[PBEsol] Fr2AgTlI6 (Fm-3m, #225), Cd_Tl, on 1 of 4 sublattice sites (remark: doubtful): density of states within about 0.4 eV of the Fermi level = 0.492 states/eV per atom
[r2SCAN] YMn2Ge2 (I4/mmm, #139), v_Y×, simulation box of 25 atoms: density of states within about 0.4 eV of the Fermi level = 0.484 states/eV per atom, spin polarisation near the Fermi level = -26.28 %, net spin moment of the cell = 38.04 μB, largest spin moment on one atom = 3.874 μB
[HSE06] ZrIrAs (P31m, #157) (remark: doubtful: the average over energy may be far from the value at the Fermi level itself, and can even change the other way): density of states within about 0.4 eV of the Fermi level = 0.412 states/eV per atom
[HISS] Pd5SnGe (P4/mmm, #123), Cd_Sn, on 1 of 4 sublattice sites: density of states within about 0.4 eV of the Fermi level = 0.165 states/eV per atom